Simulation summary

Ba2SrLaRuZnO8 (Amm2) by SevenNet-0 (machine-learned potential) (remark: doubtful: the cell and its end members may not have kept one structure) -> alloy formation enthalpy from the Amm2 parent compounds Sr₃LaRuZnO₈ and Ba₃LaRuZnO₈ 17.24 meV per atom